r2SCAN meta-GGA predicts that a Ga atom (with a share of the trapped electrons; neighbours O at 1.84, 1.91 and 2.00 Å; nearest metal Ga at 2.52 Å; 1.21 Å from the defect) at an O vacancy (charge 0; the missing O was bonded to 2 Ga and 1 Zn; nearest metals Ga at 1.2 Å, Ga at 1.6 Å, Zn at 2.5 Å, Ga at 3.1 Å and Ga at 3.3 Å) in amorphous Ga-Zn mixed oxide with a molar Ga-to-Zn ratio of 5:1 (remark: a learned potential made the glass) has an additional s electron count in the atom's sphere compared with its defect-free value of 0.12.
r2SCAN meta-GGA predicts that an In atom (with a share of the trapped electrons; neighbours O at 2.16, 2.20 and 2.28 Å; nearest metal Ga at 2.83 Å; 2.54 Å from the defect) at interstitial H (charge -1; as a hydroxyl; nearest metals Ga at 2.4 Å, Ga at 2.5 Å, In at 2.5 Å, Ga at 3.3 Å and Ga at 3.5 Å) in amorphous InGaZnO_x (In/Ga/Zn molar ratio 1/4/1) (remark: a learned potential made the glass; the structure isn't a minimum in HSE06; metals trap two of the electrons, and in HSE06 such forms are almost never as stable as charge +1; includes a lasting rearrangement of the glass) has an additional s electron count in the atom's sphere compared with its defect-free value of 0.28.